Calculated properties

A (01-15)-oriented surface of Pr4N3 (R-3m) was studied in PBEsol, where its work function equals 2.58 eV.